Calculated properties

| Formula | Space group | Method | Elastic stiffness coefficient c33 [GPa] | Elastic stiffness coefficient c44 [GPa] | Elastic stiffness coefficient c66 [GPa] | observed |
|---|---|---|---|---|---|---|
| alpha-titanium(III) oxide | - | revPBE+D3 | 314 | 96.3 | 87.2 | - |
| HoMnO3 | P63cm | revPBE+D3 | 323 | 92.3 | 53.1 | - |
| half-Heusler LaPdBi | - | r2SCANh | 138 | 31.8 | 31.8 | - |
| antifluorite magnesium stannide | - | DFT (PBEsol) | 77.7 | 33.4 | 33.4 | C44 36.6 GPa (300 K) |